Calculated properties

Task: estimate the r2SCAN+rVV10 result for amorphous Al75Hf10Zr10Si5 oxide (remark: a learned potential made the glass).
Answer: harmonic heat capacity (500 K) 0.740 J/(g K) and harmonic heat capacity (600 K) 0.777 J/(g K)